Formula & System & Method & Remark & Result \\
\hline
isolated slab with 3 metal-atom layers built from bulk P21/c ZrO₂ in the (101) orientation & pristine surface & r2SCAN+rVV10 & not checked against measurements; it may have no barrier to the lower form; only metastable; the k-mesh can miss a band edge & energy from the valence band maximum to the vacuum level (average of both surfaces) 6.89 eV; Eea averaged over the two sides 3.01 eV; calculated energy band gap (counting any surface states) 3.87 eV \\
a free-standing (100) film of 6 cation layers cut from polar orthorhombic (Pca21) Hf0.5Zr0.5O2 & polar axis c, Hf and Zr in alternate planes, at -1.5% biaxial strain, bare & r2SCAN+rVV10 & the same calculation in HSE06 missed its lab check; the k-mesh can miss a band edge & ionisation energy from the bulk band edge (polarisation's positive face) 7.89 eV; depth of the bulk valence band maximum below the vacuum level of the negative polar face 8.09 eV \\
free-standing HfO₂ slab (parent phase: non-polar orthorhombic Pbcn, orientation: (110), cation layers: 4) & hkl in the 4.9 × 5.7 × 5.2 Å cell setting, 2 H₂O/39 Å² adsorbed on each face & one-shot HSE06 on r2SCAN+rVV10 orbitals and geometries & not checked against measurements; sensitive to the arrangement of H; the k-mesh can miss a band edge & energy from the valence band maximum to the vacuum level (average of both surfaces) 8.21 eV; Eea averaged over the two sides 1.44 eV; calculated energy band gap (counting any surface states) 6.76 eV \\